Computed values

With r2SCAN+rVV10, we obtain for the reaction C8H18O3P* → C8H18O2P* + O* at a full inhibitor layer of octylphosphonic acid (bound by OctPO3H2 → PC8H18O3* + ½ H2; 5.4 per nm²) on clean W(110) (lateral cell area: 1.48 nm²) (remark: an unconfirmed saddle; the saddle covers only part of the step) a d$_{TS}$(P–O) of the bond cleaved in the reaction of 1.61 angstrom and a TS imaginary frequency (lower bound) of 162 cm⁻¹.